Within PBEsol, Bi substituting for Pb (site 2 of 2) in AcFePb2O6 [R3] (1 in 6) is found to have a net μ_spin per cell of 14 Bohr magnetons and a maximum site-projected spin moment of 3.797 Bohr magnetons.
The neutral Li(Ge) defect in wurtz-stannite Li2CdGeS4 (32 atoms per supercell) was studied in PBEsol, where its net μ_spin per cell equals 1 Bohr magnetons and its maximum site-projected spin moment equals 0.223 Bohr magnetons.
P substituting for Te (site 1 of 3) in MgCd5Te6 [P-4m2] (1 in 12) was studied in r2SCAN+D4 (remark: doubtful), where its net μ_spin per cell equals 0.430 Bohr magnetons and its maximum site-projected spin moment equals 0.074 Bohr magnetons.
Within mBJ, a neutral F vacancy (site 1 of 2) in post-perovskite NaZnF3 [Cmcm] (30-atom cell) (remark: doubtful) is found to have a net μ_spin per cell of 1 Bohr magnetons.
The Sc(Ta) defect in M-yttrium orthotantalate (on 1 of 4 sublattice sites) was studied in MS1, where its net μ_spin per cell equals 2 Bohr magnetons and its maximum site-projected spin moment equals 0.626 Bohr magnetons.
Within PBEsol, the neutral V(Zn) defect (site 3 of 6) in CdZn3S3Te [P3m1, #156] (48 atoms per supercell) (remark: doubtful) is found to have a net μ_spin per cell of 0.187 Bohr magnetons and a maximum site-projected spin moment of 0.036 Bohr magnetons.
The Sb(Pt) defect in calcium hexafluoroplatinate(IV) [R-3, #148] (on 1 of 4 sublattice sites) was studied in r²SCAN, where its net μ_spin per cell equals 1 Bohr magnetons and its maximum site-projected spin moment equals 0.240 Bohr magnetons.
The F(S) defect (next to 1 Mo and 2 W) in WMoS2Se2 [Pmm2, #25] (on 1 of 8 sublattice sites) was studied in r²SCAN, where its net μ_spin per cell equals 1 Bohr magnetons and its maximum site-projected spin moment equals 0.699 Bohr magnetons.